DFT results

BaMgO₈Si₂Sr₂ (P3̄m1), p-type transport | r2SCAN + spin-orbit coupling | Seebeck coefficient S at T = 900 K and doping concentration 1e+18 cm⁻³: 861 μV/K | Seebeck coefficient S at T = 900 K and doping concentration 1e+19 cm⁻³: 662 μV/K | Seebeck coefficient S at T = 900 K and doping concentration 1e+20 cm⁻³: 464 μV/K | Seebeck coefficient S at T = 900 K and doping concentration 1e+21 cm⁻³: 267 μV/K
Ba₆Se₄Te (Cmcm), at 300 K | r2SCAN+rVV10 | size of cubic forces relative to harmonic forces in per cent for classical thermal motion: 22 | percent of heat-carrying phonon scattering due to four-phonon processes: 14 | coherence contribution to lattice thermal conductivity in percent: 9
As₂Cu₃K₃ (R3̄m) | r2SCAN | mean phonon frequency ⟨ω⟩ for K atoms: 110 1/cm | mean phonon frequency ⟨ω⟩ for Cu atoms: 120 1/cm | mean phonon frequency ⟨ω⟩ for As atoms: 153 1/cm
Ca3GeO (Pnma) | r2SCAN | vibrational Helmholtz free energy at 50 K: 38 meV/atom | vibrational Helmholtz free energy at 100 K: 35 meV/atom | vibrational Helmholtz free energy at 200 K: 18 meV/atom | vibrational Helmholtz free energy at 298 K: -8 meV/atom | vibrational Helmholtz free energy at 600 K: -130 meV/atom | vibrational Helmholtz free energy at 1000 K: -351 meV/atom
As₂CaMg₂ (P3̄m1), p-type transport | r2SCAN + spin-orbit coupling | Seebeck coefficient S at T = 300 K and doping concentration 1e+18 cm⁻³: 405 μV/K | Seebeck coefficient S at T = 300 K and doping concentration 1e+19 cm⁻³: 220 μV/K | Seebeck coefficient S at T = 300 K and doping concentration 1e+20 cm⁻³: 96 μV/K | Seebeck coefficient S at T = 300 K and doping concentration 1e+21 cm⁻³: 41 μV/K
CoCsO₂ (Cmce) | r2SCAN+U (remark: has imaginary modes) | frequency of the most unstable phonon mode: -52 1/cm | highest lattice vibrational frequency: 804 1/cm
orthorhombic PdS₂, at 300 K | r2SCAN+rVV10 | phonon frequency at which cumulative κ_lat reaches 50% of the total: 57 1/cm | phonon frequency at which cumulative κ_lat reaches 90% of the total: 123 1/cm
ZnSiF6 (R-3) | r2SCAN | optical dielectric constant: 2.09 | ionic part of the relative permittivity: 3.51 | index of refraction: 1.45 | double refraction: 0.006 | sub-bandgap reflectance: 0.033 | electronic polarisability: 5.63 Å³ per formula unit